We ran GLLB-SC on triclinic C₂H₆N₁₀O₂ (space group P-1) (at p = 1.5 GPa) (remark: doubtful) and found that its conduction-band effective mass is 3.60 mₑ. We ran SevenNet-0 (machine-learned potential) on karrooite (MgTi2O5) (space group Cmcm) (+3.6% shear strain between [010] and [100]) and found that its E_strain is 2.290 meV per atom and its τ is 1.744 GPa. When trigonal TiMoVO₆ (space group P-31c) is calculated with r2SCAN meta-GGA, the E_form is -2.67 eV per atom. We ran PBEsol+DMFT on NiCo2Ir2ZnGa2 (space group P4mm) and found that its largest persistent d-electron local moment in the paramagnet is 0.535 μB, its max. instantaneous d moment is 1.468 μB and its quasiparticle mass enhancement is 1.805. When BeZn3TeS3 (space group Amm2) is calculated with PET-OMAD-S+D3(BJ) (machine-learned potential), the Hill shear modulus is 34.87 GPa, the VRH-averaged elastic modulus E is 90.71 GPa, the Poisson's ratio (Voigt–Reuss–Hill average) is 0.300, the longitudinal wave velocity of the polycrystalline aggregate is 5.140 km/s, the transverse wave speed cT in a polycrystalline solid is 2.745 km/s and the ΘD (elastic) is 340.7 K. When monoclinic Cu₂NiO₂ (space group C2/c) (magnetic ordering: 90° spiral) is calculated with LDA+U, the maximum atom-resolved spin moment is 1.517 μB and the energy measured from the state obtained with initially parallel spins is 2.771 meV per Ni atom. When tetragonal TiNiCo₂ (space group P4/mmm) (in the TiRhCo₂ lattice) is calculated with r2SCAN meta-GGA (remark: doubtful), the bulk modulus is 148 GPa. When cubic RuPtPdCu (space group F-43m) (in the FePtPdCu lattice) is calculated with r2SCAN meta-GGA, the mean density of states in a window of roughly ±0.2 eV centred on EF is 0.742 states/eV per atom, the avg. Fermi velocity vF is 2.723 10⁵ m/s, the spin polarisation near the Fermi level is -28.97 % and the maximum atom-resolved spin moment is 2.037 μB. We ran DFT (PBEsol) on triclinic PdInF₆ (space group P-1) (+2.4% strain along the [100] axis, no transverse cell relaxation) and found that its calculated band gap is 0.00 eV. When tetragonal FePtAl₂ (space group P4/mmm) is calculated with HSE12s, the bulk modulus is 205 GPa. We ran r2SCAN+SOC on MnB2 (space group P6/mmm) and found that its magnetic moment is 0.00 Bohr magnetons per atom. In the lab, MnB2 (P6/mmm) shows a saturation moment per atom of 0.0833 μB (AlB2 type, bulk magnetic measurements). When trigonal ScNb₃C₂P₂ (space group P3m1) (+1% strain applied along the [1-100] axis) is calculated with SG4, the mean density of states in a window of roughly ±0.2 eV centred on EF is 0.229 states/eV per atom. When cubic NbRuCoAl (space group F-43m) is calculated with PBEsol+DMFT, the largest persistent d-electron local moment in the paramagnet is 0.660 μB, the max. instantaneous d moment is 1.685 μB and the quasiparticle mass enhancement is 1.921. We ran SevenNet-0 (machine-learned potential) on trigonal magnesium hexafluorogermanate (space group P-31c) and found that its E_form is -2.83 eV per atom. When tetragonal Ta₂MnCuPt₁₂ (space group I4/mmm) is calculated with PBEsol+DMFT, the largest persistent d-electron local moment in the paramagnet is 4.053 μB and the max. instantaneous d moment is 4.137 μB. When LuPt2Al2 (space group P4/nmm) (+2% uniaxial strain along [110], other dimensions held) is calculated with PET-OMat-S (machine-learned potential), the E_strain is 4.087 meV per atom and the σ (uniaxial, tension positive) is 3.479 GPa. When tetragonal Pt₆ZnSb (space group P4/mmm) ((001)-plane biaxial strain: +2.4%) is calculated with DFT (PBEsol), the V/N is 15.6 Å3/atom. When tetragonal Ag₃BiSe₄ (space group I-42m) is calculated with PET-OMat-S (machine-learned potential), the lowest ω_opt(Γ) (< 0 if imaginary) is 34.91 cm⁻¹. When tetragonal Ti₂GeSiO₈ (space group I-4) (in the Hf₂GeSiO₈ lattice) is calculated with DFT (PBEsol) (remark: doubtful), the conduction-band effective mass is 2.52 mₑ. When rhombohedral Ga₂Al₅P₇ (space group R3m) (-2% strain applied along the [11-20] axis) is calculated with HSE06 hybrid DFT, the average strain perpendicular to the loading direction is 0.505 %. We ran r2SCAN+rVV10 on triclinic C₇H₉NO₂Se (space group P1) (remark: doubtful: it includes the strain energy of another functional's geometry) and found that its E_form is -0.13 eV per atom. We ran GW (G0W0@r2SCAN) on tetragonal Rb₂SBr₄ (space group I4/mmm) (strained +3% in shear between [100] and [001]) and found that its calculated min. direct gap is 4.409 eV. We ran HSE06+D3(BJ) on triclinic C₃₁H₁₆Br₂N₉ (space group P-1) (at p = 1.5 GPa) (remark: doubtful: the cell isn't fully relaxed) and found that its calculated band gap is 0.14 eV. We ran HSE06+D3 on monoclinic C₂H₆Zn (space group P2₁/c) (at p = 1 GPa) and found that its maximum first-shell bond length around hydrogen is 1.093 Å and its ΔV/V is -9.971 %.